Simulation summary

Formula; Space group; Case; Method; Remark; Result
rhombohedral MgLa2HfO6 (magnesium lanthanum hafnium oxide); R3, #146; -; PBEsol; -; "hole mass (harmonic mean over directions) 1.101 m_e; shear modulus (Hill average) 58.34 GPa; Young's modulus (Hill average) 149.3 GPa; elastic constant C11 243.7 GPa; elastic constant C12 143.7 GPa"
orthorhombic Sc3RuGaAl2Ge2; Amm2, #38; -; PET-OMat-S (machine-learned potential); -; energy of formation -0.74 eV per atom
tetragonal LaTi2PdRh intermetallic; I4mm, #107; -; LDA; -; density of states within about 0.2 eV of the Fermi level 0.788 states/eV per atom
orthorhombic CrIr2Zn intermetallic; Cmmm, #65; -; r2SCAN; -; "density of states within about 0.4 eV of the Fermi level 0.682 states/eV per atom; highest zone-centre vibration of the computed cell 298.5 cm⁻¹"
monoclinic Sr2Lu2Cu2Se3S3; Cm, #8; +3% uniaxial strain along [010], other dimensions held; PBEsol; -; static permittivity 16.9
ZrTa2C; Cmmm; -1% biaxial strain in the (001) plane; HSE06; without LO-TO splitting; top optical phonon 761 cm⁻¹
In3Ga2B2P7; R3m; -; PBEsol; -; energy of formation -0.02 eV per atom
cubic MgTiFe4 intermetallic; F-43m, #216; -; EAM (force field); -; bulk modulus 158 GPa
orthorhombic RuCu2 intermetallic; Cmcm, #63; -; r2SCAN; -; "lattice constant a 7.971 Å; lattice constant b 4.432 Å; lattice constant c 4.215 Å; density 10.18 g/cm³; mean distance to the nearest neighbour 2.477 Å"
orthorhombic RbHS; Cmc21, #36; at 3 GPa; BEEF-vdW; -; volume 23.1 Å³ per atom
tetragonal WZn2Ga intermetallic; P4/mmm, #123; -; HSE06; -; theoretical band gap 0.00 eV
tetragonal LaHgAsO; P4/nmm, #129; -; HSE06; -; energy of formation -1.77 eV per atom
MoAlB MAB phase; -; -; PBEsol+DMFT; -; "largest lasting moment of a d shell in the paramagnet 0.000 μB; largest instantaneous moment of a d shell 1.704 μB; mass enhancement of the quasiparticles 1.071"
cubic Ca2AgSb (calcium silver antimonide); Fm-3m, #225; -; PET-MAD-S 1.6 (machine-learned potential); -; bulk modulus 40 GPa
rhombohedral Sr2CuZn intermetallic; R3m, #160; -; optPBE-vdW; -; volume 33.0 Å³ per atom
GeB2Se4; I422; -; LDA; -; mean electron mass 0.20 electron masses